Ga5PAs4 [I-4m2]
functional: HSE06
computed bandgap energy: 1.27 eV
measured: GaP0.2As0.8 (alloy, F-43m): band gap = 1.65 eV (300 K, direct, electroreflectance)

AsSbSeTe2, 2D sheet
functional: HSE06
computed bandgap energy: 0.64 eV

ordered LiGa0.5Al0.5Ge [R3m]
functional: PBE+D3
remark: doubtful: the gap is so narrow that the bands may be crossed or inverted
computed bandgap energy: 0.07 eV

Hf3Ni2Si3 [Cmcm], biaxial ε_∥ = +0.5%, (001) plane
functional: r2SCAN
computed bandgap energy: 0.00 eV